Relaxed structures from a DFT study of these cases, among others:
- the reaction Zr(NMe2)* + F* + HNMe2(g) → Zr(NMe2)2* + HF(g) at a top Zr atom (originally bonded to 6 F) on β-ZrF4(-111)
- the reaction Zr(NMe2)2* + 2 F* → Zr vacancy + ZrF2(NMe2)2(g) at a top Zr atom (originally bonded to 6 F) on β-ZrF4(-111)
- the reaction Zr* + 4 F* → Zr vacancy + ZrF4(g) at a top Zr atom (originally bonded to 6 F) on β-ZrF4(-111)
- the reaction Zr* + 4 F* + 2 HNMe2(g) → Zr vacancy + ZrF2(NMe2)2(g) + 2 HF(g) at a top Zr atom (originally bonded to 6 F) on β-ZrF4(-111)
- the etch reaction ZrF4(s) + 2 HNMe2(g) → ZrF2(NMe2)2(g) + 2 HF(g) of bulk ZrF4 (C2/c)
- the reaction Zr(NMe2)* + F* + Ga(NMe2)3(g) → Zr(NMe2)2* + GaF(NMe2)2(g) at a top Zr atom (originally bonded to 6 F) on β-ZrF4(-111)
- the reaction Zr* + 4 F* + 2 Ga(NMe2)3(g) → Zr vacancy + ZrF2(NMe2)2(g) + 2 GaF(NMe2)2(g) at a top Zr atom (originally bonded to 6 F) on β-ZrF4(-111)
- a top Zr atom (originally bonded to 6 F) carrying 1 NMe2 (the surface has 1 F fewer) on β-ZrF4(-111)

They can include metastable forms and reference structures, such as a clean host or a free molecule. Learned potentials proposed many of the starting structures, and made any amorphous part.

A slab (C4F106H12N2Zr27), relaxed in r2SCAN+rVV10 with the first 40 atoms held:
151
Lattice="12.5928 0 0 -5.6259 14.2797 0 0 0 30" pbc="T T F"
F 6.562 5.092 6
F 6.148 13.282 6.018
F -0.37 8.184 6.238
F 1.135 10.67 6.421
F 6.27 8.835 6.526
F -0.159 4.394 6.559
F 0.443 13.901 6.705
F 3.51 0.959 6.776
F 0.489 1.557 6.794
F 4.364 11.042 6.801
F -3.847 11.376 6.829
F 8.179 2.036 6.931
F 2.119 6.652 6.933
F -2.265 6.295 7.135
F 5.268 2.695 7.272
Zr 12.093 0.12 7.498
Zr 0.02 9.569 7.461
F -1.667 10.677 7.642
F 10.385 1.208 7.726
Zr 5.885 4.556 7.659
F 4.163 5.598 7.713
Zr 5.387 9.849 7.846
Zr 4.942 0.502 7.925
Zr -1.109 5.087 8.024
F 9.955 3.728 8.215
F 3.912 8.376 8.154
F -2.123 13.208 8.306
F -4.617 13.315 8.34
F 6.993 10.913 8.529
F 7.528 3.866 8.616
F 1.436 8.527 8.563
Zr -3.421 11.593 8.655
F 5.202 13.104 8.728
Zr 8.681 2.07 8.759
F 0.542 6.084 8.799
Zr 2.582 6.747 8.757
F -1.248 8.412 8.835
F 6.688 1.378 8.873
F 6.454 6.139 8.859
F 0.396 10.797 9.154
F 6.297 8.604 9.314
F 8.8 0.075 9.426
F -3.41 9.602 9.389
F -0.144 1.024 9.464
F 3.989 1.589 9.543
F -0.345 3.648 9.452
F 4.357 10.809 9.513
F 0.045 13.412 9.459
F 5.025 3.986 9.553
F 2.645 4.786 9.628
F -1.973 6.065 9.753
F 4.339 6.835 10.081
F 8.29 7.256 10.119
F -1.784 11.545 10.179
F 2.116 12.134 10.182
F 10.335 2.1 10.254
Zr 4.042 12.657 10.331
Zr -2.423 7.976 10.414
F 1.683 2.613 10.541
F -4.316 12.031 10.601
Zr 6.25 7.174 10.712
F 7.93 2.653 10.809
Zr 3.629 3.195 10.771
F 1.874 7.27 10.793
Zr 0.11 11.917 10.839
Zr -0.333 2.308 11.054
F -0.486 7.878 11.113
F 5.891 12.782 11.129
F 6.776 5.2 11.217
F 0.774 9.952 11.428
F 5.585 2.829 11.634
F 5.664 9.053 11.57
F 0.267 0.428 11.814
F -0.85 4.235 11.803
F -2.551 9.367 11.813
F -0.5 13.765 11.833
F 3.551 14.007 11.859
F 3.641 4.751 12.009
F 3.995 11.332 11.961
F -2.509 6.694 12.142
F 3.456 1.729 12.191
F 9.217 4.292 12.178
F 3.108 8.978 12.185
F -3.116 13.606 12.276
F 5.082 6.782 12.445
F 7.487 7.424 12.39
Zr 7.261 3.677 12.472
Zr 1.046 8.19 12.464
F -1.017 11.413 12.543
F 1.418 12.098 12.514
Zr 7.534 12.765 12.486
F 10.838 1.865 12.657
F 0.73 2.595 12.872
F -3.819 11.17 13.062
F -0.101 6.568 13.18
Zr 4.715 9.743 13.245
F 6.239 11.201 13.154
F 2.336 6.787 13.346
F 8.038 2.017 13.424
Zr -1.716 5.159 13.409
Zr 4.072 0.037 13.511
F -0.765 8.912 13.527
F 5.536 4.283 13.639
F 5.505 13.655 13.589
Zr 9.636 0.622 13.739
F 7.766 5.218 13.848
F 5.27 1.447 14.045
Zr 4.053 5.822 14.02
F 1.539 9.631 13.96
Zr -2.16 10.391 13.993
F 9.094 8.754 14.073
F 2.72 4.234 14.166
F 6.45 8.913 14.197
F -4.758 13.323 14.279
F 2.733 13.424 14.312
F 10.081 3.738 14.442
F 4.086 8.215 14.368
F 3.584 10.957 14.45
F -2.191 12.605 14.445
F 0.175 13.3 14.407
F 2.618 1.104 14.539
F -0.081 4.503 14.519
Zr 7.773 7.249 14.499
Zr 1.491 11.688 14.572
F 9.788 6.398 14.664
F 5.895 6.466 14.885
Zr 1.336 2.808 15.037
F -0.324 10.896 15.023
H 4.286 2.932 15.504
F 9.756 1.018 15.575
F 3.531 6.023 15.821
F -2.705 10.379 15.799
H 0.882 0.574 16.11
N -0.228 2.379 16.205
F 7.906 7.511 16.353
F 1.873 11.857 16.407
C 3.97 3.055 16.539
H 11.804 0.369 16.578
C 0.068 1.038 16.691
N 2.522 3.08 16.67
H -1.207 4.148 16.725
H 10.384 2.698 16.856
H 4.42 3.973 16.938
C -1.203 3.094 16.998
H 4.39 2.211 17.104
H 0.382 1.048 17.742
H -0.961 3.014 18.066
C 2.171 3.262 18.065
H 1.093 3.303 18.199
H 2.594 4.201 18.444
H 2.573 2.45 18.687

A slab (C4F106H12N2Zr27), relaxed in r2SCAN+rVV10 with the first 40 atoms held:
151
Lattice="12.5928 0 0 -5.6259 14.2797 0 0 0 30" pbc="T T F"
F 6.562 5.092 6
F 6.148 13.282 6.018
F -0.37 8.184 6.238
F 1.135 10.67 6.421
F 6.27 8.835 6.526
F -0.159 4.394 6.559
F 0.443 13.901 6.705
F 3.51 0.959 6.776
F 0.489 1.557 6.794
F 4.364 11.042 6.801
F -3.847 11.376 6.829
F 8.179 2.036 6.931
F 2.119 6.652 6.933
F -2.265 6.295 7.135
F 5.268 2.695 7.272
Zr 12.093 0.12 7.498
Zr 0.02 9.569 7.461
F -1.667 10.677 7.642
F 10.385 1.208 7.726
Zr 5.885 4.556 7.659
F 4.163 5.598 7.713
Zr 5.387 9.849 7.846
Zr 4.942 0.502 7.925
Zr -1.109 5.087 8.024
F 9.955 3.728 8.215
F 3.912 8.376 8.154
F -2.123 13.208 8.306
F -4.617 13.315 8.34
F 6.993 10.913 8.529
F 7.528 3.866 8.616
F 1.436 8.527 8.563
Zr -3.421 11.593 8.655
F 5.202 13.104 8.728
Zr 8.681 2.07 8.759
F 0.542 6.084 8.799
Zr 2.582 6.747 8.757
F -1.248 8.412 8.835
F 6.688 1.378 8.873
F 6.454 6.139 8.859
F 0.396 10.797 9.154
F 6.298 8.607 9.318
F 8.8 0.075 9.422
F -0.342 3.643 9.443
F -3.415 9.602 9.379
F -0.151 1.027 9.471
F 3.984 1.593 9.541
F 4.355 10.812 9.509
F 0.032 13.418 9.48
F 5.017 4.002 9.557
F 2.643 4.785 9.638
F -1.973 6.062 9.754
F 4.331 6.827 10.074
F 8.291 7.253 10.095
F -1.783 11.54 10.184
F 2.111 12.138 10.188
F 10.337 2.103 10.273
Zr 4.04 12.66 10.331
Zr -2.43 7.981 10.404
F 1.68 2.602 10.54
F -4.305 12.047 10.59
Zr 6.251 7.162 10.702
F 7.918 2.614 10.779
Zr 3.624 3.194 10.768
F 1.861 7.252 10.818
Zr 0.107 11.911 10.851
Zr -0.338 2.323 11.058
F -0.506 7.827 11.144
F 5.894 12.798 11.116
F 6.831 5.193 11.184
F 0.742 9.916 11.444
F 5.584 2.837 11.612
F 5.586 9.013 11.557
F 0.257 0.461 11.838
F -0.846 4.249 11.79
F -2.536 9.368 11.794
F -0.511 13.754 11.87
F 3.567 14.014 11.857
F 3.991 11.326 11.955
F 9.254 4.233 12.085
F 3.561 4.707 12.068
F -2.589 6.698 12.131
F 3.46 1.737 12.2
F 3.064 8.961 12.217
F -3.125 13.651 12.297
Zr 7.283 3.655 12.441
F 5.097 6.694 12.418
F 7.469 7.499 12.361
Zr 1.027 8.152 12.497
F 1.426 12.081 12.521
Zr 7.538 12.773 12.469
F -1.005 11.404 12.556
F 10.864 1.899 12.702
F 0.78 2.657 12.884
F -3.791 11.186 13.029
F 6.252 11.178 13.101
F -0.152 6.527 13.226
Zr 4.705 9.742 13.242
F 8.062 1.993 13.379
Zr -1.841 5.149 13.363
F 2.324 6.697 13.395
Zr 4.066 0.094 13.545
F -0.786 8.902 13.548
F 5.653 4.275 13.604
F 5.517 13.629 13.575
F 7.853 5.294 13.714
Zr 9.664 0.611 13.754
F 5.313 1.468 14.047
Zr 4.101 5.766 14.025
F 1.513 9.614 13.986
Zr -2.158 10.416 14.003
F 9.088 8.797 14.052
F 6.445 8.929 14.202
F 3.168 3.957 14.343
F 4.11 8.18 14.331
F -4.752 13.272 14.265
F 2.756 13.418 14.33
F -0.273 4.342 14.437
F 3.573 10.943 14.449
F -2.18 12.639 14.449
F 0.189 13.307 14.424
F 9.901 3.802 14.459
Zr 7.792 7.282 14.472
F 2.693 1.214 14.642
Zr 1.482 11.69 14.581
F 9.812 6.46 14.671
F 5.942 6.438 14.848
Zr 1.293 2.948 14.99
F -0.334 10.903 15.045
F 9.773 1.092 15.564
F 3.622 6.041 15.83
F -2.731 10.418 15.8
N 0.273 1.636 16.173
H -4.135 14.19 16.204
H 0.08 5.898 16.281
F 7.9 7.534 16.329
F 1.884 11.84 16.413
N 1.395 4.299 16.461
H -1.151 3.153 16.62
C 0.646 0.344 16.729
H 6.781 13.912 16.667
H 2.793 2.754 16.837
C 0.807 5.499 16.989
C -0.677 2.286 17.081
H 1.567 6.268 17.168
H 11.12 1.587 17.348
C 2.404 3.689 17.296
H 3.281 4.332 17.425
H 0.906 0.455 17.791
H 0.287 5.31 17.939
H -0.183 2.606 18.008
H 2.014 3.392 18.278

A slab (C4F106H12N2Zr27), relaxed in r2SCAN+rVV10 with the first 40 atoms held:
151
Lattice="12.5928 0 0 -5.6259 14.2797 0 0 0 30" pbc="T T F"
F 6.562 5.092 6
F 6.148 13.282 6.018
F -0.37 8.184 6.238
F 1.135 10.67 6.421
F 6.27 8.835 6.526
F -0.159 4.394 6.559
F 0.443 13.901 6.705
F 3.51 0.959 6.776
F 0.489 1.557 6.794
F 4.364 11.042 6.801
F -3.847 11.376 6.829
F 8.179 2.036 6.931
F 2.119 6.652 6.933
F -2.265 6.295 7.135
F 5.268 2.695 7.272
Zr 12.093 0.12 7.498
Zr 0.02 9.569 7.461
F -1.667 10.677 7.642
F 10.385 1.208 7.726
Zr 5.885 4.556 7.659
F 4.163 5.598 7.713
Zr 5.387 9.849 7.846
Zr 4.942 0.502 7.925
Zr -1.109 5.087 8.024
F 9.955 3.728 8.215
F 3.912 8.376 8.154
F -2.123 13.208 8.306
F -4.617 13.315 8.34
F 6.993 10.913 8.529
F 7.528 3.866 8.616
F 1.436 8.527 8.563
Zr -3.421 11.593 8.655
F 5.202 13.104 8.728
Zr 8.681 2.07 8.759
F 0.542 6.084 8.799
Zr 2.582 6.747 8.757
F -1.248 8.412 8.835
F 6.688 1.378 8.873
F 6.454 6.139 8.859
F 0.396 10.797 9.154
F 6.258 8.591 9.333
F 8.799 0.071 9.439
F -0.101 1.138 9.412
F -3.427 9.607 9.353
F 0.056 13.378 9.424
F 3.939 1.619 9.522
F 4.362 10.823 9.523
F -0.393 3.735 9.565
F 5.011 4.029 9.571
F 2.648 4.791 9.668
F -2.002 6.091 9.771
F 4.313 6.822 10.067
F 8.271 7.314 10.118
F 10.343 2.105 10.204
F -1.774 11.528 10.165
F 2.135 12.12 10.206
Zr -2.446 8.029 10.391
Zr 4.056 12.679 10.366
F -4.268 12.023 10.633
F 1.645 2.697 10.745
Zr 6.233 7.117 10.715
F 7.93 2.584 10.757
Zr 3.636 3.196 10.807
F 1.841 7.254 10.814
Zr 0.127 11.896 10.835
F 5.96 12.645 11.05
Zr -0.374 2.296 11.093
F 6.947 5.182 11.18
F -0.549 7.774 11.197
F 0.702 9.879 11.43
F 5.604 2.856 11.587
F 5.581 8.957 11.57
F 0.261 0.364 11.658
F -2.541 9.431 11.782
F -0.383 13.753 11.78
F 3.656 14.02 11.888
F -0.698 4.203 12.015
F 9.347 4.209 12.014
F 4.012 11.324 12.006
F 9.856 6.802 12.129
F 3.515 1.67 12.181
F 3.492 4.608 12.195
F 3.054 8.975 12.203
F -3.047 13.589 12.288
Zr 7.326 3.605 12.43
F 5.079 6.572 12.382
F 7.411 7.453 12.416
Zr 7.537 12.767 12.448
Zr 1.051 8.147 12.498
F -1.034 11.458 12.541
F 1.421 11.983 12.52
F 10.779 1.815 12.555
F 0.615 2.301 13.096
F 6.341 11.11 13.073
Zr 4.741 9.735 13.235
F -3.803 11.276 13.199
F 8.242 2.043 13.345
Zr -1.948 5.277 13.261
F -0.23 6.444 13.263
F 2.287 6.712 13.409
Zr 4.218 0.025 13.478
F -0.768 8.889 13.539
F 5.558 13.426 13.457
F 5.816 4.275 13.586
F 8.105 5.252 13.738
Zr 9.793 0.578 13.895
F 5.502 1.409 13.854
F 9.105 8.831 14.042
F 1.544 9.573 14.001
Zr -2.109 10.433 14.028
Zr 4.109 5.756 14.121
F -4.711 13.753 14.128
F 2.921 13.237 14.243
H 0.819 4.448 14.285
F 4.169 8.149 14.26
F 6.477 8.928 14.254
F 0.292 13.279 14.398
F 10.428 3.822 14.471
Zr 7.831 7.298 14.498
F 3.633 10.839 14.536
F -2.111 12.644 14.493
F 3.444 4.037 14.63
Zr 1.581 11.65 14.59
F 2.959 1.095 14.688
F 9.889 6.537 14.717
F 11.472 1.16 14.944
F 6.025 6.386 14.855
F -0.281 10.895 15.014
Zr 0.922 1.582 15.152
C 0.66 4.61 15.352
H -0.325 5.084 15.519
F 9.065 1.036 15.583
H 1.406 5.335 15.694
F -2.67 10.409 15.83
F 3.572 6.273 15.866
N 0.747 3.369 16.087
F 7.933 7.586 16.349
F 1.894 11.82 16.437
H 6.313 13.337 16.442
N 0.946 0.364 16.746
H -4.751 12.541 16.868
C 7.21 13.421 17.055
H 2.668 1.474 17.272
H -2.781 13.995 17.421
C 0.569 3.612 17.51
C 2.143 0.551 17.55
H -0.392 4.109 17.696
H 1.362 4.265 17.896
H 0.576 2.677 18.065
H 6.905 13.396 18.108
H 1.897 0.634 18.616

A slab (C4F106H12N2Zr27), relaxed in r2SCAN+rVV10 with the first 40 atoms held:
151
Lattice="12.5928 0 0 -5.6259 14.2797 0 0 0 30" pbc="T T F"
F 6.562 5.092 6
F 6.148 13.282 6.018
F -0.37 8.184 6.238
F 1.135 10.67 6.421
F 6.27 8.835 6.526
F -0.159 4.394 6.559
F 0.443 13.901 6.705
F 3.51 0.959 6.776
F 0.489 1.557 6.794
F 4.364 11.042 6.801
F -3.847 11.376 6.829
F 8.179 2.036 6.931
F 2.119 6.652 6.933
F -2.265 6.295 7.135
F 5.268 2.695 7.272
Zr 12.093 0.12 7.498
Zr 0.02 9.569 7.461
F -1.667 10.677 7.642
F 10.385 1.208 7.726
Zr 5.885 4.556 7.659
F 4.163 5.598 7.713
Zr 5.387 9.849 7.846
Zr 4.942 0.502 7.925
Zr -1.109 5.087 8.024
F 9.955 3.728 8.215
F 3.912 8.376 8.154
F -2.123 13.208 8.306
F -4.617 13.315 8.34
F 6.993 10.913 8.529
F 7.528 3.866 8.616
F 1.436 8.527 8.563
Zr -3.421 11.593 8.655
F 5.202 13.104 8.728
Zr 8.681 2.07 8.759
F 0.542 6.084 8.799
Zr 2.582 6.747 8.757
F -1.248 8.412 8.835
F 6.688 1.378 8.873
F 6.454 6.139 8.859
F 0.396 10.797 9.154
F 6.27 8.587 9.334
F -0.258 3.619 9.362
F -3.395 9.605 9.422
F 8.816 0.1 9.472
F -0.171 0.926 9.488
F 4.409 10.839 9.536
F 0.052 13.426 9.47
F 4.023 1.567 9.558
F 5.008 3.976 9.557
F 2.648 4.792 9.684
F -1.964 6.082 9.763
F 10.353 2.182 10.129
F 4.333 6.813 10.077
F 8.29 7.273 10.174
F -1.763 11.556 10.177
F 2.15 12.142 10.17
F 1.728 2.505 10.413
Zr -2.404 7.988 10.432
Zr 4.075 12.7 10.388
F -4.297 12.018 10.612
Zr 6.239 7.139 10.725
F 7.934 2.635 10.813
Zr 3.621 3.166 10.767
F 1.889 7.255 10.798
Zr 0.139 11.931 10.832
Zr -0.313 2.304 10.953
F -0.456 7.928 11.122
F 5.948 12.852 11.146
F 6.661 5.152 11.242
F 0.857 9.958 11.42
F 5.709 8.987 11.622
F 5.568 2.806 11.654
F -1.018 4.198 11.668
F 0.416 0.5 11.893
F -2.508 9.369 11.86
F -0.501 13.769 11.868
F 3.655 14.023 11.924
F 4.03 11.317 11.975
F 9.07 4.469 12.082
F 3.451 1.696 12.173
F 3.476 4.617 12.167
F -2.469 6.759 12.175
F 3.161 8.935 12.173
F -3.074 13.552 12.292
F 10.892 1.725 12.384
F 4.998 6.713 12.448
F 7.456 7.286 12.435
Zr 7.272 3.624 12.486
Zr 1.106 8.208 12.456
F -0.969 11.368 12.52
F 1.452 12.153 12.49
Zr -5.02 12.781 12.515
F 0.772 2.915 12.686
F -0.035 6.353 13.015
F -3.764 11.152 13.108
F 6.297 11.166 13.123
Zr -1.717 5.125 13.343
Zr 4.747 9.749 13.269
F 8.068 1.961 13.389
F 2.369 6.776 13.396
Zr 4.068 0.051 13.542
F -0.675 8.806 13.563
F 5.537 13.589 13.629
F 5.475 4.22 13.678
Zr 9.867 0.757 13.867
F 1.617 9.691 13.907
F 10.134 3.399 14.01
F 7.719 5.092 13.966
Zr 4.062 5.718 14.024
Zr -2.094 10.353 13.975
F 9.148 8.676 14.118
F 5.105 1.509 14.236
F 6.502 8.879 14.216
F -4.723 13.252 14.327
F 2.868 13.523 14.327
F 2.478 1.119 14.429
F 2.621 4.07 14.446
F 4.099 8.284 14.421
F 0.249 13.377 14.391
Zr 7.776 7.194 14.515
F 3.653 11.012 14.468
Zr 1.592 11.795 14.549
F -2.123 12.603 14.461
F 9.752 6.261 14.648
F -0.56 1.577 14.666
Zr 1.06 2.731 14.841
F 5.862 6.452 14.845
F -0.234 10.934 14.93
H 1.066 6.097 14.976
N -0.418 4.574 15.145
F 9.662 1.152 15.706
C 0.35 5.722 15.692
F 3.584 5.932 15.844
F -2.573 10.321 15.797
H -0.329 6.536 15.977
H 10.846 3.17 16.099
C -1.288 4.135 16.283
F 7.9 7.379 16.383
F 1.889 11.913 16.404
H 10.512 4.868 16.462
H 0.895 5.421 16.592
N 1.422 2.511 16.798
H 3.096 3.788 16.927
H -0.185 1.162 17.064
H -0.684 4.072 17.19
C 2.546 3.07 17.534
C 0.66 1.573 17.617
H 1.298 0.742 17.939
H 3.233 2.276 17.85
H 2.196 3.586 18.436
H 0.274 2.072 18.514
